Calculated properties

MoRuGe<sub>2</sub>(100) [P2<sub>1</sub>, no. 4], 4.9 Å slab / PBE (remark: doubtful) / near-Fermi-level density of states (DOS, window half-width ≈ 0.2 eV) 0.332 states/eV per atom
BaLi<sub>2</sub>GeS<sub>4</sub>(100) [I-42m, no. 121], 10.0 Å slab / PBE / E<sub>surf</sub> 0.41 J m⁻²
IrPdSi2 [Pmn21], (100) surface, 5.2 Å film / PBE / near-Fermi-level density of states (DOS, window half-width ≈ 0.4 eV) 0.402 states/eV per atom
PtPd<sub>3</sub>Ni<sub>2</sub>Si<sub>3</sub>(010) [Amm2, no. 38], 10.6 Å slab / PBEsol / E<sub>surf</sub> 2.14 J m⁻²
ordered HgS<sub>0.5</sub>Se<sub>0.5</sub>(11-20) [P3m1, no. 156], 8.7 Å slab / HSEsol / ionization potential (IP) 6.25 eV
Cs<sub>5</sub>KCl<sub>6</sub> [C2/m, no. 12] / LDA / average volume per atom 30.4 A^3/atom
Li<sub>2</sub>ClF(110) [P4/mmm, no. 123], 11.8 Å slab / r²SCAN / E<sub>surf</sub> -0.08 J m⁻²
MnCoP [P-62m, no. 189] / PBEsol (remark: doubtful: the average over energy may be far from the value at the Fermi level itself, and can even change the other way) / near-Fermi-level density of states (DOS, window half-width ≈ 0.4 eV) 0.691 states/eV per atom / spin polarization near the Fermi level -24.50 %
ordered SiTe<sub>1.5</sub>S<sub>0.5</sub> [C2, no. 5] / PBEsol / average volume per atom 29.9 A^3/atom
MoAsF [R3m, no. 160], 2D slab, 1-layer-thick film / HSE03 (remark: doubtful) / electron affinity χ 4.40 eV
Sr<sub>3</sub>Ti<sub>2</sub>RuO<sub>9</sub> [P-3m1, no. 164] / HSEsol / largest local magnetic moment (spin contribution) 1.146 μ_B
BiAs [R3m], neutral B interstitial, 32-atom cell, As-rich / LAK (remark: doubtful: it includes the strain energy of another functional's geometry) / ΔE<sub>f</sub> 3.22 eV